Calculated properties

According to r²SCAN, tetragonal CuMnOSe (P4/nmm) has a shear modulus of 18.2 GPa, a Young's modulus of 48.6 GPa, a Poisson ratio of 0.34, a density of 5.14 g/cm³, a hydrostatic bulk modulus of 28.1 GPa and a universal anisotropy index of 36.
At the r²SCAN level, Zr5Sn4 (P63/mcm) shows a shear modulus of 68.3 GPa, a Young's modulus of 170 GPa, a Poisson ratio of 0.24, a density of 7.69 g/cm³, a hydrostatic bulk modulus of 111 GPa and a universal anisotropy index of 0.03.
According to r²SCAN, hexagonal Nb<sub>2</sub>Ni<sub>3</sub>Ge (P6<sub>3</sub>/mmc) has a shear modulus of 109 GPa, a Young's modulus of 280 GPa, a Poisson ratio of 0.28, a density of 9.04 g/cm³, a hydrostatic bulk modulus of 214 GPa and a universal anisotropy index of 0.03.
At the r²SCAN level, rhombohedral Mg<sub>2</sub>ScNbO<sub>6</sub> (R3) shows a shear modulus of 89.3 GPa, a Young's modulus of 228 GPa, a Poisson ratio of 0.27, a density of 4.28 g/cm³, a hydrostatic bulk modulus of 168 GPa and a universal anisotropy index of 0.11.